[r²SCAN] orthorhombic TiNb2MoSi8 [C222, orthorhombic], silicon-site gallium (next to 1 Mo, 3 Nb, 9 Si and 1 Ti), on 1 of 16 sublattice sites: substitution energy = 0.19 eV
[LDA] purple plague (AuAl2) [Fm-3m], Cu substituting for Au, 1 in 16 (remark: doubtful: it includes the strain energy of another functional's geometry): substitution energy = 0.92 eV